MACE-MPA-0 (machine-learned potential) gives V2Cu5Pd [C222] (remark: not the ground state) a ΔEf of 0.09 eV/atom.
N12 gives BaSrW2O8 [I-4m2] a ΔEf of -2.57 eV/atom.
PBEsol predicts that HgZn3TeS3 [Cm] has a ΔEf of -0.54 eV/atom.
HSE06 gives BaSr2Au3O6 [C2/m] a ΔEf of -1.23 eV/atom.
LDA gives BeZnS2 [I-42d] (remark: doubtful: it includes the strain energy of another functional's geometry) a ΔEf of -1.03 eV/atom.
LDA predicts that MgZn5S3Te3 [P3m1] (remark: doubtful: it includes the strain energy of another functional's geometry) has a ΔEf of -0.61 eV/atom.
LDA predicts that Au5Ag [P4/mmm] has a ΔEf of -0.02 eV/atom.
r2SCAN+D3(BJ)-ATM predicts that LuNbO4 [P4/nbm] has a ΔEf of -3.44 eV/atom.